Simulation summary

Q: What does r²SCAN+rVV10 give for TlBiSe2 (R-3m)?
A: The volume is 29.7 Å³ per atom.

Q: What does r2SCAN meta-GGA give for SrCaNi2H6 (Amm2)?
A: The formation energy is -0.47 eV per atom.

Q: What does HSE06 hybrid DFT give for Y3InSe6 (Cmc2_1)?
A: The calculated band gap is 2.31 eV.

Task: estimate the rev-vdW-DF2 result for Ca2BiO (I4/mcm).
Answer: magnetic moment 0.00 μB per atom

Q: What does r2SCAN meta-GGA give for Y5PtAu4Ga30 (P4/m)?
A: The lowest optical vibration is 20 cm⁻¹, the highest vibration at Γ, without the longitudinal shift is 272 cm⁻¹ and the frequency of Y in step with its own copies is 67 cm⁻¹.

Task: estimate the r²SCAN+rVV10 result for KNbSe2 (P6_3/mmc).
Answer: density 5.33 g/cm³, energy above competing phases 7 meV/atom and cohesive energy 4.47 eV/atom

Task: estimate the r²SCAN+rVV10 result for the (010) surface of SmHgW2O8 (P-1) (remark: may be polar).
Answer: surface energy 0.76 J/m²

Task: estimate the r²SCAN's bands fitted to HSE06's (with spin-orbit coupling) result for WSi2 (P6_222).
Answer: band gap of the bands used, in HSE06 with spin-orbit coupling, negative for an overlap 0.21 eV

Task: estimate the r²SCAN+rVV10 result for Ba2OSe (Pnma).
Answer: bulk modulus 37 GPa

Task: estimate the r2SCAN meta-GGA result for Zn2SiAs2Se (I-4m2) (temperature: 300).
Answer: lattice thermal conductivity in its best direction at 300 K by the Boltzmann equation in r2SCAN 19.61 W/(m K), mean lattice thermal conductivity with one isotope of each element at 300 K by the Boltzmann equation in r2SCAN 17.88 W/(m K), share of the heat-carrying phonons' scattering that is by four-phonon collisions at 300 K by the Boltzmann equation in r2SCAN 11.7 %, free path beyond which half of the heat is carried at 300 K by the Boltzmann equation in r2SCAN 149.9 nm, lattice thermal conductivity along a at 300 K by the Boltzmann equation in r2SCAN 19.61 W/(m K) and lattice thermal conductivity along b at 300 K by the Boltzmann equation in r2SCAN 19.61 W/(m K)

Q: What does r²SCAN+rVV10 give for Sr3Pd2O5 (Immm)?
A: The density is 6.37 g/cm³, the energy above competing phases is 31 meV/atom and the cohesive energy is 5.03 eV/atom.

Task: estimate the r²SCAN+rVV10 result for Se5S (C2/c).
Answer: density 4.27 g/cm³, energy above competing phases 40 meV/atom and cohesive energy 2.72 eV/atom

Task: estimate the r2SCAN meta-GGA result for Hf2TaCo20B6 (Fm-3m).
Answer: density 9.98 g/cm³, energy above competing phases 60 meV/atom, cohesive energy 5.50 eV/atom and states at Fermi level 0.64 per eV per atom

Task: estimate the r²SCAN+U+rVV10 result for orthorhombic CuGeO3.
Answer: magnetic moment 0.00 μB per atom

Task: estimate the Boltzmann equation in r²SCAN, with Zr's mass set to 178.5 result for LiZrPdIn (F-43m) (temperature: 300, mass of: Zr, mass: 178.5).
Answer: mean lattice thermal conductivity at 300 K by the Boltzmann equation in r2SCAN, with one element's mass changed 10.89 W/(m K), lattice thermal conductivity in its best direction at 300 K by the Boltzmann equation in r2SCAN, with one element's mass changed 10.89 W/(m K), lattice thermal conductivity in its worst direction at 300 K by the Boltzmann equation in r2SCAN, with one element's mass changed 10.89 W/(m K), ratio of the best direction's lattice thermal conductivity to the worst's at 300 K by the Boltzmann equation in r2SCAN, with one element's mass changed 1.00, mean lattice thermal conductivity with one isotope of each element at 300 K by the Boltzmann equation in r2SCAN, with one element's mass changed 12.02 W/(m K) and mean width of the phonons, as a share of their frequency, at 300 K by the Boltzmann equation in r2SCAN, with one element's mass changed 0.51 %

Task: estimate the DFT (PBEsol) result for the ScTiN2 (0 0 1) surface (I4_1/amd).
Answer: surface energy 1.44 J/m²

Q: What does r2SCAN meta-GGA give for SrZnOS (P6_3mc)?
A: The shear modulus is 34 GPa and the Young's modulus is 87 GPa.

Q: What does r2SCAN meta-GGA give for LiSc2HfO2N2 (Pmmm)?
A: The formation energy is -2.59 eV per atom.

Q: What does r2SCAN meta-GGA give for the Sc4Zr5 (10-11) surface (R-3m)?
A: The surface energy is 1.51 J/m².

Task: estimate the full matrix elements in PBEsol, on HSE06's bands result for cinnabar-type HgSe.
Answer: hole mobility from full matrix elements 8 cm²/(V s)

Task: estimate the HSE06 hybrid DFT result for K2(CO2)(C2O4) (C2/c).
Answer: volume 18.6 Å³ per atom

Task: estimate the r2SCAN meta-GGA result for Cu2Pt4SiB2S10 (Pmna).
Answer: volume 17.2 Å³ per atom

Task: estimate the strained cells' stresses (r²SCAN+rVV10) result for NaLi2Bi (Fm-3m) (temperature: 300, bands: hse06, carriers: electrons, doping: 19).
Answer: longitudinal modulus, as AMSET was given it 59 GPa

Q: What does derived from AMSET without the carriers' screening of phonons (r²SCAN's bands fitted to HSE06's, with spin-orbit coupling), and from the phonons' Boltzmann equation (r²SCAN) give for Rb2TlGaSn4 (Cc) (temperature: 300)?
A: The peak figure of merit with holes at 600 K for the lattice scaled from 300 K is 1.94.